First-principles data

Cd2Hg2Te3S (P1, No. 1); optB88-vdW (remark: doubtful: it includes the strain energy of another functional's geometry); formation energy from the elements -0.3 eV atom⁻¹
ZrTiSe2Te2 (P3m1); LDA (remark: doubtful: it includes the strain energy of another functional's geometry); formation energy from the elements -1.0 eV atom⁻¹